Calculations on the Pt₃Al₄Si₄(031) surface (Ibam, No. 72) with r²SCAN yield a specific surface energy of 1.01 J/m². With r²SCAN, we obtain for ZnRu₂O₄ (Fd3̄m, No. 227) a formation energy of -1.12 eV/atom. Calculations on Cu₂BeO₂ (I4₁/acd, No. 142) with r²SCAN yield a V/N of 12.1 Å³ per atom. Calculations on CrUTiO₆ (P312, No. 149) with HSE06 yield a calculated Eg (direct) of 3.48 eV. Calculations on TlGa₃Al₄I₁₆ (P1, No. 1) with r²SCAN yield a shear modulus μ of 3 GPa and a Young modulus of 8 GPa. With r²SCAN, we obtain for FeCoSi₂ (P2₁, No. 4) a density ρ of 6.63 g cm⁻³, a ΔE vs. competing phases of -12 meV per atom, a cohesive energy of the solid of 5.08 eV/atom and a DOS(EF) of 0.14 per eV per atom. Calculations on Ac₂Hf₂O₅S₂ (I4/mmm, No. 139) with r²SCAN yield a formation energy of -3.43 eV/atom. With r²SCAN, we obtain for LiAg₃ (P6₃/mmc, No. 194) a magnetic moment per atom of 0.00 μB per atom.